crystal; symmetry; system; functional; remark; result
Ti4AuC2As; P-6m2; uniaxial [11-20] strain of +3%; r2SCAN; -; "near-Fermi-level density of states (DOS, window half-width ≈ 0.2 eV) 0.668 states/eV per atom; strain energy Es 6.544 meV atom⁻¹; tension-positive uniaxial stress 5.262 GPa"
In5N3As2; I4/mmm; at 6 GPa; r2SCAN; doubtful: the k-mesh, or the interpolation on it, may be too coarse; near-Fermi-level density of states (DOS, window half-width ≈ 0.2 eV) 0.307 states/eV per atom
C15b MgLuNi4; -; -; r2SCAN; -; near-Fermi-level density of states (DOS, window half-width ≈ 0.2 eV) 0.766 states/eV per atom
CoIn2; Fm-3m; in the unit cell of PdIn2; HSE06; -; "near-Fermi-level density of states (DOS, window half-width ≈ 0.2 eV) 0.442 states/eV per atom; near-EF spin polarization -28.45 %; largest local spin magnetic moment μ_spin 2.103 μ_B"
WZrSe4; Cmm2; -; rev-vdW-DF2; -; near-Fermi-level density of states (DOS, window half-width ≈ 0.2 eV) 0.569 states/eV per atom
CoNi2; C2/m; -; vdW-DF2; -; "near-Fermi-level density of states (DOS, window half-width ≈ 0.2 eV) 1.054 states/eV per atom; near-EF spin polarization -70.95 %; largest local spin magnetic moment μ_spin 1.595 μ_B"
CaPt6B2; P6/mmm; P = 3 GPa; r2SCAN+SOC; -; near-Fermi-level density of states (DOS, window half-width ≈ 0.2 eV) 0.288 states/eV per atom
Mn3CdGe2; P6/mmm; -; HSE03; -; "near-Fermi-level density of states (DOS, window half-width ≈ 0.2 eV) 0.390 states/eV per atom; near-EF spin polarization -51.43 %; largest local spin magnetic moment μ_spin 3.507 μ_B"